DFT results

## Nb3Pd (space group #65)
r²SCAN+SOC results
cell volume per atom: 17.1 A^3/atom

## CaLa2Ru (space group P4/mmm)
PBEsol results
heat of formation: -0.05 eV atom⁻¹

## Cu3MoN4 (space group #31)
PBEsol results
softest optical mode frequency at q = 0 (negative if unstable): 99.05 1/cm

## YBiOS2 (space group #46)
r2SCAN results
remark: without LO-TO splitting
ω_max(Γ): 522 1/cm